Simulation summary

## Ti(0001) with 0.8 Br/nm² on the terrace, etch step *TiBr + *Br → TiBr2(g) (the Ti is an adatom, and takes Br from the terrace), in-plane supercell area: 1.19 nm2
r²SCAN+rVV10 results
remark: not checked against measurements; a higher saddle may lie on the way; a lower path may exist; other bonds change too; r2SCAN+rVV10's magnetism here may be an artefact; the open-shell product is less sure
overall barrier (largest rise from any state to a later one, desorption included): 4.78 eV

## bare Cu2O(111), C atom (bonded to 3 H and O) of intact adsorbed MeOH, coverage 0.81 per nm²
PBEsol ΔSCF on r²SCAN+rVV10 geometries results
remark: not checked against measurements; another termination may be more stable; the surface is metastable, as it has a lower form; includes a rearrangement of the slab; less sure, as electrons probably drifted into a level that the hole pulls down
core-level C 1s binding-energy shift (relative to C bonded to 3 H and O in gaseous MeOH): -0.56 eV

## rutile germanium dioxide, Fe_Ge, M_tot = 2 μ_B at q = 0, M_tot = 3 μ_B at q = -1, metastable state at q = -1
r²SCAN + one-dimensional multiphonon theory with HSE06 coupling results
remark: a lower electronic state was found; other routes probably dominate; such values missed their lab check badly, and real capture can be far faster
direct multiphonon capture cross-section at 300 K (hole capture at charge -1): 5.1e-21 cm²

## hydroxylated m-HfO2(-111) with terminal and bridging OH coverages of 2.3 and 2.3 nm⁻², surface O atom (bonded to 2 Hf; accepting an H bond from N; 0.7 Å below the adsorbate-free surface's top heavy atom) beside reacted Ta(NtBu)(NEt2)3 (turned into C16H40N4Ta (with H from the slab, on O)), θ = 0.57 nm⁻²
HSE06 ΔSCF on r²SCAN+rVV10 geometries results
remark: its lab check passed, but had no case like this; other products may be lower
core-level O 1s binding energy (from the vacuum level of the adsorbate-free surface, calibrated to one measured line): 534.03 eV
core-level O 1s binding-energy shift (relative to the substrate's own line): -1.16 eV

## GeSe2 in non-crystalline form, reaction Se-Se + HBr → Se-Br + H-Se of one molecule with one Se-Se bond, representative 2.35 Å Se–Se bond, attacked Se with 1 Se + 1 Ge neighbours, leaving Se with 1 Se + 1 Ge at 91° to the bond
rev-vdW-DF2 on r²SCAN+rVV10 geometries results
remark: not checked against measurements; a learned potential made the glass; includes a lasting rearrangement of the glass
energy of the molecule beside the bond before it reacts (relative to the free gas and the empty glass): -0.36 eV

## ferroelectric Pca2_1 HfO2(001) film sandwiched between Nb-terminated NbN(111) electrodes under short-circuit conditions, monodomain film of 8 cation layers, rocksalt NbN electrodes strained to the film lattice, sharp interfaces, P relative to cubic fluorite
PBEsol on r²SCAN+rVV10 geometries results
remark: not checked against measurements
out-of-plane electric field in the film (negative if it opposes the polarization): 4.6 MV/cm

## a-In–Ga–Zn–O with cation ratio In:Ga:Zn = 5:1:6, In atom (bonded to 6 O; to 5 O without the defect; 3.69 Å from the defect) at an O vacancy holding one H (charge +1; as H on metal; the missing O was bonded to 3 In and 1 Ga; nearest metals Ga at 1.7 Å, In at 2.4 Å, In at 2.4 Å, In at 2.8 Å and Zn at 3.5 Å)
DFT (r2SCAN) results
remark: such values missed their lab check, which had only other elements; a learned potential made the glass
quadrupole coupling C_Q of ¹¹⁵In: 266 MHz
field-gradient asymmetry η: 0.43

## clean (010)-oriented NiSi surface (Pnma convention, b shorter than a and c), Cl atom (bonded to Si) of intact adsorbed SiMe2Cl2, θ = 0.89 nm⁻²
PBEsol ΔSCF on r²SCAN+rVV10 geometries results
remark: not checked against measurements; the thin slab distorts; the surface is metastable, as it has a lower form; at best metastable, as a reacted form is lower
core-level Cl 2p3/2 binding-energy shift (relative to Cl bonded to Si in gaseous SiMe2Cl2, after adding the adsorbate-free surface's work function): -0.74 eV